Calculated properties

compound  symmetry  case  method  VBM depth below vacuum [eV]  measured
MoTe2  P-6m2  2D sheet, 2L  TASK  4.80  MoTe2 (P63/mmc): ionisation energy = 4.9 eV ((0001) face, photoemission)
Ga3NP2  I-4m2  (100)-oriented surface, film thickness 5.5 Å  DFT-PBEsol  4.97  -
Au2RbAsS4  I222  (001)-oriented surface, film thickness 8.6 Å  HISS  6.60  -
AlP  P42/mnm  (001)-oriented surface, film thickness 3.9 Å  TASK  6.31  -